Calculated properties

| Crystal | System | Theory | Remark | Result |
|---|---|---|---|---|
| gaseous TaCl2 | name: tantalum dichloride | G0W0@ωB97X-D3(BJ)//ωB97X-D3(BJ) | not checked against measurements; a ground state's spin is unsure | electron binding energy of occupied level 1, numbered downward from the highest with degenerate levels taken together 8.1 eV; electron binding energy of occupied level 2, numbered downward from the highest with degenerate levels taken together 9.0 eV; electron binding energy of occupied level 3, numbered downward from the highest with degenerate levels taken together 12.2 eV; electron binding energy of occupied level 4, numbered downward from the highest with degenerate levels taken together 12.5 eV; electron binding energy of occupied level 5, numbered downward from the highest with degenerate levels taken together 12.6 eV; electron binding energy of occupied level 6, numbered downward from the highest with degenerate levels taken together 14.4 eV |
| gaseous TiF3(NH2) | name: amidotrifluorotitanium | G0W0@ωB97X-D3(BJ)//ωB97X-D3(BJ) | not checked against measurements | electron binding energy of occupied level 1, numbered downward from the highest with degenerate levels taken together 11.1 eV; electron binding energy of occupied level 2, numbered downward from the highest with degenerate levels taken together 14.5 eV; electron binding energy of occupied level 3, numbered downward from the highest with degenerate levels taken together 14.8 eV; electron binding energy of occupied level 4, numbered downward from the highest with degenerate levels taken together 15.1 eV; electron binding energy of occupied level 5, numbered downward from the highest with degenerate levels taken together 15.6 eV; electron binding energy of occupied level 6, numbered downward from the highest with degenerate levels taken together 15.9 eV |
| gaseous W(CO)5(py) | name: pentacarbonyl(pyridine)tungsten | G0W0@ωB97X-D3(BJ)//ωB97X-D3(BJ) | not checked against measurements | electron binding energy of occupied level 1, numbered downward from the highest with degenerate levels taken together 7.2 eV; electron binding energy of occupied level 2, numbered downward from the highest with degenerate levels taken together 7.6 eV; electron binding energy of occupied level 3, numbered downward from the highest with degenerate levels taken together 10.6 eV; electron binding energy of occupied level 4, numbered downward from the highest with degenerate levels taken together 11.5 eV; electron binding energy of occupied level 5, numbered downward from the highest with degenerate levels taken together 11.9 eV; electron binding energy of occupied level 6, numbered downward from the highest with degenerate levels taken together 13.3 eV |
| gaseous CH2=C=CH2 | name: allene | G0W0@ωB97X-D3(BJ)//ωB97X-D3(BJ) | - | electron binding energy of occupied level 1, numbered downward from the highest with degenerate levels taken together 10.3 eV; electron binding energy of occupied level 2, numbered downward from the highest with degenerate levels taken together 15.5 eV; electron binding energy of occupied level 3, numbered downward from the highest with degenerate levels taken together 15.7 eV; electron binding energy of occupied level 4, numbered downward from the highest with degenerate levels taken together 17.8 eV |
| gaseous Si(OH)4 | name: tetrahydroxysilane | G0W0@ωB97X-D3(BJ)//ωB97X-D3(BJ) | - | electron binding energy of occupied level 1, numbered downward from the highest with degenerate levels taken together 12.2 eV; electron binding energy of occupied level 2, numbered downward from the highest with degenerate levels taken together 13.2 eV; electron binding energy of occupied level 3, numbered downward from the highest with degenerate levels taken together 13.9 eV; electron binding energy of occupied level 4, numbered downward from the highest with degenerate levels taken together 14.6 eV; electron binding energy of occupied level 5, numbered downward from the highest with degenerate levels taken together 18.2 eV; electron binding energy of occupied level 6, numbered downward from the highest with degenerate levels taken together 20.0 eV |
| gaseous OCH2CF3 | name: 2,2,2-trifluoroethoxyl radical | G0W0@ωB97X-D3(BJ)//ωB97X-D3(BJ) | not checked against measurements | electron binding energy of occupied level 1, numbered downward from the highest with degenerate levels taken together 11.8 eV; electron binding energy of occupied level 2, numbered downward from the highest with degenerate levels taken together 12.5 eV; electron binding energy of occupied level 3, numbered downward from the highest with degenerate levels taken together 13.7 eV; electron binding energy of occupied level 4, numbered downward from the highest with degenerate levels taken together 15.3 eV; electron binding energy of occupied level 5, numbered downward from the highest with degenerate levels taken together 15.6 eV; electron binding energy of occupied level 6, numbered downward from the highest with degenerate levels taken together 15.9 eV |
| gaseous PdS | name: palladium monosulfide | G0W0@ωB97X-D3(BJ)//ωB97X-D3(BJ) | not checked against measurements | electron binding energy of occupied level 1, numbered downward from the highest with degenerate levels taken together 8.3 eV; electron binding energy of occupied level 2, numbered downward from the highest with degenerate levels taken together 8.6 eV; electron binding energy of occupied level 3, numbered downward from the highest with degenerate levels taken together 9.4 eV; electron binding energy of occupied level 4, numbered downward from the highest with degenerate levels taken together 9.5 eV; electron binding energy of occupied level 5, numbered downward from the highest with degenerate levels taken together 9.9 eV; electron binding energy of occupied level 6, numbered downward from the highest with degenerate levels taken together 10.2 eV |
| gaseous SiCl2(OtBu) | name: (tert-butoxo)dichlorosilicon | G0W0@ωB97X-D3(BJ)//ωB97X-D3(BJ) | not checked against measurements | electron binding energy of occupied level 1, numbered downward from the highest with degenerate levels taken together 8.7 eV; electron binding energy of occupied level 2, numbered downward from the highest with degenerate levels taken together 11.1 eV; electron binding energy of occupied level 3, numbered downward from the highest with degenerate levels taken together 11.2 eV; electron binding energy of occupied level 4, numbered downward from the highest with degenerate levels taken together 11.5 eV; electron binding energy of occupied level 5, numbered downward from the highest with degenerate levels taken together 11.8 eV; electron binding energy of occupied level 6, numbered downward from the highest with degenerate levels taken together 11.8 eV |
| gaseous PtF(acac) | name: (acetylacetonato)fluoroplatinum | G0W0@ωB97X-D3(BJ)//ωB97X-D3(BJ) | not checked against measurements | electron binding energy of occupied level 1, numbered downward from the highest with degenerate levels taken together 8.7 eV; electron binding energy of occupied level 2, numbered downward from the highest with degenerate levels taken together 9.2 eV; electron binding energy of occupied level 3, numbered downward from the highest with degenerate levels taken together 9.5 eV; electron binding energy of occupied level 4, numbered downward from the highest with degenerate levels taken together 9.6 eV; electron binding energy of occupied level 5, numbered downward from the highest with degenerate levels taken together 10.2 eV; electron binding energy of occupied level 6, numbered downward from the highest with degenerate levels taken together 11.4 eV |
| gaseous InCl3(OMe2) | name: trichloro(dimethyl ether)indium | G0W0@ωB97X-D3(BJ)//ωB97X-D3(BJ) | - | electron binding energy of occupied level 1, numbered downward from the highest with degenerate levels taken together 11.4 eV |
| gaseous MoOCl(NH2) | name: amidochlorooxomolybdenum | G0W0@ωB97X-D3(BJ)//ωB97X-D3(BJ) | not checked against measurements; a ground state's spin is unsure | electron binding energy of occupied level 1, numbered downward from the highest with degenerate levels taken together 8.4 eV; electron binding energy of occupied level 2, numbered downward from the highest with degenerate levels taken together 9.2 eV; electron binding energy of occupied level 3, numbered downward from the highest with degenerate levels taken together 10.7 eV; electron binding energy of occupied level 4, numbered downward from the highest with degenerate levels taken together 11.2 eV; electron binding energy of occupied level 5, numbered downward from the highest with degenerate levels taken together 11.6 eV; electron binding energy of occupied level 6, numbered downward from the highest with degenerate levels taken together 11.6 eV |
| gaseous BMe(AsH3) | name: (arsine)(methyl)boron | G0W0@ωB97X-D3(BJ)//ωB97X-D3(BJ) | a ground state's spin is unsure | electron binding energy of occupied level 1, numbered downward from the highest with degenerate levels taken together 8.0 eV; electron binding energy of occupied level 2, numbered downward from the highest with degenerate levels taken together 10.5 eV; electron binding energy of occupied level 3, numbered downward from the highest with degenerate levels taken together 13.0 eV; electron binding energy of occupied level 4, numbered downward from the highest with degenerate levels taken together 14.9 eV; electron binding energy of occupied level 5, numbered downward from the highest with degenerate levels taken together 15.0 eV |
| gaseous SiCl2(OMe) | name: dichloro(methoxo)silicon | G0W0@ωB97X-D3(BJ)//ωB97X-D3(BJ) | not checked against measurements | electron binding energy of occupied level 1, numbered downward from the highest with degenerate levels taken together 8.9 eV; electron binding energy of occupied level 2, numbered downward from the highest with degenerate levels taken together 11.8 eV; electron binding energy of occupied level 3, numbered downward from the highest with degenerate levels taken together 11.9 eV; electron binding energy of occupied level 4, numbered downward from the highest with degenerate levels taken together 12.0 eV; electron binding energy of occupied level 5, numbered downward from the highest with degenerate levels taken together 12.2 eV; electron binding energy of occupied level 6, numbered downward from the highest with degenerate levels taken together 12.6 eV |
| gaseous AgCl(N2) | name: chloro(dinitrogen)silver | G0W0@ωB97X-D3(BJ)//ωB97X-D3(BJ) | not checked against measurements | electron binding energy of occupied level 1, numbered downward from the highest with degenerate levels taken together 9.8 eV; electron binding energy of occupied level 2, numbered downward from the highest with degenerate levels taken together 10.2 eV; electron binding energy of occupied level 3, numbered downward from the highest with degenerate levels taken together 13.0 eV; electron binding energy of occupied level 4, numbered downward from the highest with degenerate levels taken together 13.1 eV; electron binding energy of occupied level 5, numbered downward from the highest with degenerate levels taken together 17.9 eV; electron binding energy of occupied level 6, numbered downward from the highest with degenerate levels taken together 18.6 eV |
| gaseous B(allyl)Me2 | name: (allyl)dimethylborane | G0W0@ωB97X-D3(BJ)//ωB97X-D3(BJ) | - | electron binding energy of occupied level 1, numbered downward from the highest with degenerate levels taken together 9.4 eV; electron binding energy of occupied level 2, numbered downward from the highest with degenerate levels taken together 11.2 eV; electron binding energy of occupied level 3, numbered downward from the highest with degenerate levels taken together 11.5 eV; electron binding energy of occupied level 4, numbered downward from the highest with degenerate levels taken together 12.6 eV; electron binding energy of occupied level 5, numbered downward from the highest with degenerate levels taken together 13.2 eV; electron binding energy of occupied level 6, numbered downward from the highest with degenerate levels taken together 13.7 eV |
| gaseous Si5H12 | name: neopentasilane | G0W0@ωB97X-D3(BJ)//ωB97X-D3(BJ) | - | electron binding energy of occupied level 1, numbered downward from the highest with degenerate levels taken together 10.1 eV; electron binding energy of occupied level 2, numbered downward from the highest with degenerate levels taken together 12.5 eV; electron binding energy of occupied level 3, numbered downward from the highest with degenerate levels taken together 13.0 eV; electron binding energy of occupied level 4, numbered downward from the highest with degenerate levels taken together 15.0 eV; electron binding energy of occupied level 5, numbered downward from the highest with degenerate levels taken together 17.9 eV; electron binding energy of occupied level 6, numbered downward from the highest with degenerate levels taken together 19.1 eV |
| gaseous TaO(OH)3 | name: trihydroxooxotantalum | G0W0@ωB97X-D3(BJ)//ωB97X-D3(BJ) | not checked against measurements | electron binding energy of occupied level 1, numbered downward from the highest with degenerate levels taken together 11.9 eV; electron binding energy of occupied level 2, numbered downward from the highest with degenerate levels taken together 12.0 eV; electron binding energy of occupied level 3, numbered downward from the highest with degenerate levels taken together 12.4 eV; electron binding energy of occupied level 4, numbered downward from the highest with degenerate levels taken together 13.7 eV; electron binding energy of occupied level 5, numbered downward from the highest with degenerate levels taken together 17.5 eV; electron binding energy of occupied level 6, numbered downward from the highest with degenerate levels taken together 26.6 eV |
| gaseous TeCl2 | name: tellurium dichloride | G0W0@ωB97X-D3(BJ)//ωB97X-D3(BJ) | - | electron binding energy of occupied level 1, numbered downward from the highest with degenerate levels taken together 8.7 eV |
| gaseous GaH3(SMe2) | name: (dimethyl sulfide)trihydridogallium | G0W0@ωB97X-D3(BJ)//ωB97X-D3(BJ) | - | electron binding energy of occupied level 1, numbered downward from the highest with degenerate levels taken together 10.2 eV |
| gaseous RhH2F | name: fluorodihydridorhodium | G0W0@ωB97X-D3(BJ)//ωB97X-D3(BJ) | not checked against measurements; a species has a lower, rearranged form | electron binding energy of occupied level 1, numbered downward from the highest with degenerate levels taken together 10.1 eV; electron binding energy of occupied level 2, numbered downward from the highest with degenerate levels taken together 10.6 eV; electron binding energy of occupied level 3, numbered downward from the highest with degenerate levels taken together 13.0 eV; electron binding energy of occupied level 4, numbered downward from the highest with degenerate levels taken together 13.4 eV; electron binding energy of occupied level 5, numbered downward from the highest with degenerate levels taken together 13.8 eV; electron binding energy of occupied level 6, numbered downward from the highest with degenerate levels taken together 14.5 eV |
| gaseous WCpH2 | name: (cyclopentadienyl)dihydridotungsten | G0W0@ωB97X-D3(BJ)//ωB97X-D3(BJ) | not checked against measurements; a ground state's spin is unsure | electron binding energy of occupied level 1, numbered downward from the highest with degenerate levels taken together 7.3 eV; electron binding energy of occupied level 2, numbered downward from the highest with degenerate levels taken together 8.0 eV; electron binding energy of occupied level 3, numbered downward from the highest with degenerate levels taken together 8.5 eV; electron binding energy of occupied level 4, numbered downward from the highest with degenerate levels taken together 9.2 eV; electron binding energy of occupied level 5, numbered downward from the highest with degenerate levels taken together 9.4 eV; electron binding energy of occupied level 6, numbered downward from the highest with degenerate levels taken together 10.2 eV |
| gaseous BCl3(PMe3) | name: trichloro(trimethylphosphine)boron | G0W0@ωB97X-D3(BJ)//ωB97X-D3(BJ) | - | electron binding energy of occupied level 1, numbered downward from the highest with degenerate levels taken together 10.0 eV; electron binding energy of occupied level 2, numbered downward from the highest with degenerate levels taken together 10.3 eV; electron binding energy of occupied level 3, numbered downward from the highest with degenerate levels taken together 10.7 eV; electron binding energy of occupied level 4, numbered downward from the highest with degenerate levels taken together 11.4 eV; electron binding energy of occupied level 5, numbered downward from the highest with degenerate levels taken together 13.1 eV; electron binding energy of occupied level 6, numbered downward from the highest with degenerate levels taken together 13.3 eV |
| gaseous Ti(tBu)Cl3 | name: (tert-butyl)trichlorotitanium | G0W0@ωB97X-D3(BJ)//ωB97X-D3(BJ) | not checked against measurements | electron binding energy of occupied level 1, numbered downward from the highest with degenerate levels taken together 9.6 eV; electron binding energy of occupied level 2, numbered downward from the highest with degenerate levels taken together 11.4 eV; electron binding energy of occupied level 3, numbered downward from the highest with degenerate levels taken together 11.8 eV; electron binding energy of occupied level 4, numbered downward from the highest with degenerate levels taken together 12.3 eV; electron binding energy of occupied level 5, numbered downward from the highest with degenerate levels taken together 12.5 eV; electron binding energy of occupied level 6, numbered downward from the highest with degenerate levels taken together 12.5 eV |
| gaseous FeF(CO) | name: carbonylfluoroiron | G0W0@ωB97X-D3(BJ)//ωB97X-D3(BJ) | not checked against measurements | electron binding energy of occupied level 1, numbered downward from the highest with degenerate levels taken together 8.5 eV; electron binding energy of occupied level 2, numbered downward from the highest with degenerate levels taken together 10.2 eV; electron binding energy of occupied level 3, numbered downward from the highest with degenerate levels taken together 10.5 eV; electron binding energy of occupied level 4, numbered downward from the highest with degenerate levels taken together 12.1 eV; electron binding energy of occupied level 5, numbered downward from the highest with degenerate levels taken together 12.8 eV; electron binding energy of occupied level 6, numbered downward from the highest with degenerate levels taken together 13.0 eV |